First-principles data

Crystal	Space group	Method	Result
tetragonal ordered Hf0.5Zr0.5Au	No. 99	HSE06	elastic constant C33 212.7 GPa; elastic constant C44 83.13 GPa; Poisson's ratio (Hill average) 0.295; longitudinal speed of sound in a polycrystal 4.098 km/s; transverse speed of sound in a polycrystal 2.211 km/s; elastic Debye temperature 272.5 K
tetragonal AlRh4	No. 87	HSE06	elastic constant C33 361.6 GPa; elastic constant C44 157.4 GPa; Poisson's ratio (Hill average) 0.298
Hf3ZrRh2	P4/mmm	PBEsol	elastic constant C33 192.9 GPa; elastic constant C44 66.36 GPa; Poisson's ratio (Hill average) 0.335; longitudinal speed of sound in a polycrystal 4.228 km/s; transverse speed of sound in a polycrystal 2.108 km/s; elastic Debye temperature 266.7 K
rhombohedral CrKSeTe	No. 160	PBEsol	elastic constant C33 67.21 GPa; elastic constant C44 23.64 GPa; largest spin moment on one atom 3.034 μB; Poisson's ratio (Hill average) 0.256; longitudinal speed of sound in a polycrystal 3.927 km/s; transverse speed of sound in a polycrystal 2.248 km/s